We ran RPBE//rev-vdW-DF2 on *SiH3N(CH3)2 → *SiH2N(CH3)2 + *H over Mo(321) (remark: it probably has a faster way to split) and found that its energy barrier for the surface reaction from the adsorbed initial state is 0.03 eV and its Ea,app (from the gas-phase reactant) is -1.68 eV.
When the transfer of one hydrogen atom from NH3* to the surface, leaving NH2*, on Ru(0001) initially covered with 1.9 Cp rings/nm² (surface cell area 1.59 nm²) is calculated with r2SCAN+rVV10//rev-vdW-DF2 (remark: the same calculation in rev-vdW-DF2 missed its lab check on clean surfaces' barriers), the energy barrier for the surface reaction from the adsorbed initial state is 1.15 eV and the ETS − E(separately adsorbed products) is 1.61 eV.